First-principles data

| Compound | Case | Theory | Remark | Initial-state term of ΔE<sub>B</sub>(Mg 2p) (reference: Mg on the B site, defect charge -1) [eV] |
|---|---|---|---|---|
| cubic BN | Mg<sub>B</sub>–C<sub>N</sub> complex, charge 0, atom: Mg with 3 N at 1.83 Å and 1 C at 1.91 Å, part of the defect | r2SCAN ΔSCF | such values missed their lab check, which had only other elements; the frozen core may make Mg's shifts 10 to 20% too large | 1.80 |